{"compound": "Zn3MnSe4", "space_group": "P-43m", "method": "r²SCAN", "gap slope with pressure [meV/GPa]": 51.7, "calculated gap slope with log volume [eV]": -3.18, "calculated least direct gap slope with log volume [eV]": -3.23, "log moment slope with log volume": 0.06, "hydrostatic bulk modulus [GPa]": 61.6}
{"compound": "C16H10FNOS", "space_group": "No. 2", "method": "r²SCAN+rVV10", "gap slope with pressure [meV/GPa]": -160, "calculated gap slope with log volume [eV]": 1.67, "calculated least direct gap slope with log volume [eV]": 1.59, "hydrostatic bulk modulus [GPa]": 10.4}
{"compound": "CaFe3F9", "space_group": "No. 11", "method": "r²SCAN+U", "gap slope with pressure [meV/GPa]": -8.4, "calculated gap slope with log volume [eV]": 0.59, "calculated least direct gap slope with log volume [eV]": 0.54, "log moment slope with log volume": 0.02, "hydrostatic bulk modulus [GPa]": 70.1}
{"compound": "NiMnSe2", "space_group": "P-3m1", "method": "r²SCAN", "gap slope with pressure [meV/GPa]": -26.2, "calculated gap slope with log volume [eV]": 2.13, "calculated least direct gap slope with log volume [eV]": 1.90, "log moment slope with log volume": 0.43, "hydrostatic bulk modulus [GPa]": 81.3}
{"compound": "InSb3Te6", "space_group": "P21/m", "method": "r²SCAN+rVV10", "gap slope with pressure [meV/GPa]": -4.2, "calculated gap slope with log volume [eV]": 0.09, "calculated least direct gap slope with log volume [eV]": 1.23, "hydrostatic bulk modulus [GPa]": 22.3}
{"compound": "MnCr2HfS6", "space_group": "No. 146", "method": "r²SCAN", "gap slope with pressure [meV/GPa]": 1.2, "calculated gap slope with log volume [eV]": -0.11, "calculated least direct gap slope with log volume [eV]": -0.63, "log moment slope with log volume": 0.50, "hydrostatic bulk modulus [GPa]": 87.8}
{"compound": "ordered CuInSe0.5S1.5", "space_group": "No. 5", "method": "r²SCAN", "gap slope with pressure [meV/GPa]": 40.5, "calculated gap slope with log volume [eV]": -2.85, "calculated least direct gap slope with log volume [eV]": -2.85, "hydrostatic bulk modulus [GPa]": 70.3}
{"compound": "Ba2YGaS5", "space_group": "P-1", "method": "r²SCAN+rVV10", "gap slope with pressure [meV/GPa]": -70.7, "calculated gap slope with log volume [eV]": 3.01, "calculated least direct gap slope with log volume [eV]": 2.88, "hydrostatic bulk modulus [GPa]": 42.6}
{"compound": "Rb2TiSi6O15", "space_group": "No. 9", "method": "r²SCAN", "gap slope with pressure [meV/GPa]": 73.6, "calculated gap slope with log volume [eV]": -2.94, "calculated least direct gap slope with log volume [eV]": -2.94, "hydrostatic bulk modulus [GPa]": 40.0}
{"compound": "LaPtAlO6", "space_group": "P312", "method": "r²SCAN", "gap slope with pressure [meV/GPa]": -8.6, "calculated gap slope with log volume [eV]": 1.26, "calculated least direct gap slope with log volume [eV]": 1.83, "log moment slope with log volume": 0.43, "hydrostatic bulk modulus [GPa]": 147}
{"compound": "monoclinic Gd2W3O12", "method": "r²SCAN", "gap slope with pressure [meV/GPa]": 15.2, "calculated gap slope with log volume [eV]": -1.15, "calculated least direct gap slope with log volume [eV]": -0.85, "log moment slope with log volume": 0.01, "hydrostatic bulk modulus [GPa]": 75.6}
{"compound": "YRhTeO6", "space_group": "No. 163", "method": "r²SCAN", "gap slope with pressure [meV/GPa]": 19.4, "calculated gap slope with log volume [eV]": -3.05, "calculated least direct gap slope with log volume [eV]": -3.04, "hydrostatic bulk modulus [GPa]": 157}
{"compound": "Tl2GeS3", "space_group": "P-1", "method": "r²SCAN+rVV10", "gap slope with pressure [meV/GPa]": -131, "calculated gap slope with log volume [eV]": 2.79, "calculated least direct gap slope with log volume [eV]": 3.62, "hydrostatic bulk modulus [GPa]": 21.2}
{"compound": "KH2PO4", "space_group": "No. 2", "method": "r²SCAN", "gap slope with pressure [meV/GPa]": 157, "calculated gap slope with log volume [eV]": -4.25, "calculated least direct gap slope with log volume [eV]": -4.29, "hydrostatic bulk modulus [GPa]": 27.1, "observed": "KH2PO4 (tetragonal, I-42d): bulk modulus = 26.7 GPa (single crystal, 293 K, Reuss value from single-crystal elastic constants)"}
{"compound": "Sr4Nb2O9", "space_group": "No. 176", "method": "r²SCAN", "gap slope with pressure [meV/GPa]": 1.3, "calculated gap slope with log volume [eV]": -0.12, "calculated least direct gap slope with log volume [eV]": -0.71, "hydrostatic bulk modulus [GPa]": 90.2}
{"compound": "SrAl2As2", "space_group": "No. 166", "method": "r²SCAN+rVV10", "gap slope with pressure [meV/GPa]": -44.0, "calculated gap slope with log volume [eV]": 2.74, "calculated least direct gap slope with log volume [eV]": -5.61, "hydrostatic bulk modulus [GPa]": 62.3}